Computed values

Crystal & Space group & Theory & Remark & Result \\
\hline
ZnMnSiO₄ & R3̄, No. 148 & r²SCAN+U & - & bulk modulus 113 GPa \\
Ni2CrTe3 & P3m1 & r²SCAN+rVV10 & - & formation enthalpy -0.24 eV atom⁻¹ \\
ordered Mg₀.₅Zn₀.₅Te & P4̄m2, No. 115 & DD-r²SCANH with spin-orbit coupling & - & calculated band gap 2.72 eV \\
Sc2FeSi2 & C2/m & DFT-PBEsol & - & ρ_calc 4.25 g/cm³; formation energy ΔEcp relative to the most competing phases -4 meV atom⁻¹; total density of states (TDOS) at EF 0.70 per eV per atom \\
Sr₂FePdO₆ & R3̄, No. 148 & DFT (r2SCAN) & - & calculated band gap 0.00 eV \\
Pb₇CdTi₈O₂₄ & P4mm, No. 99 & B3LYP & - & calculated band gap 3.71 eV \\
(100)-oriented HfTaSe₄ surface & C2/m, No. 12 & DFT (r2SCAN) & - & E_surf 0.04 J m-2 \\
Cu₁₆Cd₈Sn₇MoTe₃₂ & I4̄2m, No. 121 & r²SCAN+rVV10 & the magnetic order is undecided & maximum magnetic moment on an individual atom 1.52 μ_B; saturation magnetization 0.01 T \\
ZrB & Cmcm, No. 63 & DFT (r2SCAN) & - & formation enthalpy -0.73 eV atom⁻¹ \\
K3Zn2O4 & C2/c & DFT (r2SCAN) & - & formation enthalpy -1.41 eV atom⁻¹ \\
LaNd₆₃ & Fm3̄m, No. 225 & DFT (r2SCAN) & - & ρ_calc 6.74 g/cm³; formation energy ΔEcp relative to the most competing phases 13 meV atom⁻¹; total density of states (TDOS) at EF 1.33 per eV per atom \\
EuAlF5 & Immm & DFT (r2SCAN) & - & ρ_calc 4.33 g/cm³; formation energy ΔEcp relative to the most competing phases 57 meV atom⁻¹; cohesive energy 5.38 eV atom⁻¹ \\